Ba2Ga3Sn5 in P-4m2, #115, V_Sn[0] defect (site 3 of 4), 30-atom cell, from the pure elements by HSE (remark: doubtful: it includes the strain energy of another functional's geometry) => E_form 0.03 eV
MoMnIr2 in P4/mmm, #123, Mo_Mn[0] defect, 32-atom cell by PBEsol+DMFT => largest lasting magnetic moment of any d shell in the paramagnetic regime 1.233 μB, highest instantaneous on-site magnetic moment of the d electrons 2.338 μB
TaMo2ReSe8 in Pmm2, #25, V_Mo[0] defect (site 1 of 2), 24-atom cell by MS-B86bl (remark: doubtful) => net magnetic moment of the simulation cell (spin only) 0.970 μB
orthorhombic-I HfO2, (010) surface, 5.0 Å film by HSE => ⟨d_NN⟩ 1.990 Å, slab thickness d between the centres of the outermost atoms 4.160 Å, minimum interatomic distance 1.938 Å
BaAlSnH in P3m1, #156, (11-20) surface, 6.9 Å film by DFT-LDA (remark: doubtful: it includes the strain energy of another functional's geometry) => γ_surf 0.90 J/m²
ZnV2O4 in I41/amd, Mn substituting for V, 1 in 8 by GGA-PBEsol => cell parameter a 5.847 Å, unit-cell edge length c 8.374 Å, mean dopant-site bond length (CN = 6) 2.032 Å, atomic volume change ΔΩ/Ω_0 0.195 %
IrGe4 in P3121 by MS-PBEl => N(E) within ~0.4 eV of E_F 0.228 states/eV per atom
FeCoNi2 in P-3m1, #164 by MEAM (force field) => volume per atom 11.2 Å^3/atom
Zr5Pb3Te in P6_3/mcm, #193, Ti_Zr defect (8-fold site), 1 in 20 by SOGGA11 => N(E) within ~0.4 eV of E_F 0.564 states/eV per atom
RbEuS2O8 in C2/c, #15, N_O defect (site 2 of 4), 1 in 32 by GGA-PBEsol => cell parameter a 13.59 Å, lattice constant b 5.430 Å, unit-cell edge length c 9.540 Å, mean dopant–nearest-neighbour distance 1.591 Å, atomic volume change ΔΩ/Ω_0 1.105 %
MnGaGe in P4/nmm, #129, Ni_Ga defect, 1 in 8 by HSEsol => N(E) within ~0.4 eV of E_F 0.324 states/eV per atom, spin polarisation near the Fermi level -25.93 %, max. atomic spin moment m_s 3.485 μB
VRh2Ga in P4/mmm, (110) surface, 7.9 Å film by r2SCAN+SOC => γ_surf 2.12 J/m²
Ti2Ni3Cu in P-3m1 by DFT-LDA => calculated bandgap 0.00 eV
TiVGe in Pnma, #62, (001) surface, 16.0 Å film by GGA-PBEsol => γ_surf 2.58 J/m²
Mo2Ge3 in C2/m, #12, Ge_i[0] defect, 30-atom cell, Mo-rich by GGA-PBEsol => E_form 0.47 eV
CuC2N3 in Cmcm, #63, Pt_Cu defect, 1 in 6 by r2SCAN+D3(BJ) => cell parameter a 3.250 Å, lattice constant b 5.736 Å, unit-cell edge length c 15.99 Å, mean dopant-site bond length (CN = 2) 1.903 Å, atomic volume change ΔΩ/Ω_0 -2.195 %
Y6NiSiGe in P-6, #174 by optB86b-vdW => ΔE_f -0.51 eV atom⁻¹
Sc2NiAl in Pmm2, #25, V_Sc[0] defect (14-fold site), 32-atom cell by r2SCAN+rVV10 => N(E) within ~0.4 eV of E_F 0.610 states/eV per atom
Li2CuAsS4 in I-42m, #121, Zn_Li defect, 1 in 8 by r²SCAN => cell parameter a 5.322 Å, unit-cell edge length c 10.96 Å, mean dopant-site bond length (CN = 4) 2.339 Å, atomic volume change ΔΩ/Ω_0 0.892 %
AgCuAu2Sn2 in Immm, #71, (100) surface, 7.9 Å film by GGA-PBEsol => γ_surf 0.84 J/m²
SrO3 in Aea2, #41 by mBEEF (remark: doubtful: it includes the strain energy of another functional's geometry) => ΔE_f -1.63 eV atom⁻¹
HfZrTi2S8 in P2/m by rev-vdW-DF2 => volume per atom 20.5 Å^3/atom
Zr2ZnSi in Amm2 by r²SCAN => volume per atom 18.4 Å^3/atom
SrTa2V2O11 in Cm, #8, Nb_Ta defect (site 2 of 2), 1 in 4 by r²SCAN (remark: doubtful) => ΔE_sub 0.80 eV